formula; space group; system; functional; remark; result
Sc4RhGa3; P4/mmm; (110) surface, 11.6 Å film; HSE; -; calculated band gap 0.00 eV
CuMnBiSe3; P21/m; (001) surface, 16.5 Å film; HISS; not the ground state; largest spin moment on one atom 4.633 μB
cubic La₆In₂NO; Fm-3m; point defect V_O (q = 0), 40-atom cell, from the pure elements; r²SCAN; -; formation energy 7.10 eV
WMoS2Se2; P2/m; -; PET-MAD-S 1.6+D3(BJ) (machine-learned potential); -; "shear modulus (Hill average) 31.74 GPa; Young's modulus (Hill average) 78.97 GPa; Poisson's ratio (Hill average) 0.244"
(11-20) rhombohedral IrRhNi₂Al₄ surface; R-3m; 8.3 Å film; MACE-MPA-0 (machine-learned potential); -; surface energy 1.50 J/m2
monoclinic B₇N₄P₃; Cm; -; HSE06+D3; -; "lattice constant a 29.68 Å; lattice constant b 2.762 Å; lattice constant c 4.124 Å; density 2.207 g/cm³; mean distance to the nearest neighbour 1.543 Å; β of the conventional cell 91.44 °"
orthorhombic SnSi₅C₆; Pmm2; point defect Oᵢ (q = 0), 48-atom cell; GFN1-xTB (tight binding); -; "calculated widest gap near the Fermi level 1.646 eV; calculated gap between filled and empty levels 1.646 eV"
Sc4Ge3; I-43d; Si substituting for Ge, 1 in 12; GGA-PBEsol; doubtful: the average over energy may be far from the value at the Fermi level itself, and can even change the other way; density of states within about 0.4 eV of the Fermi level 0.515 states/eV per atom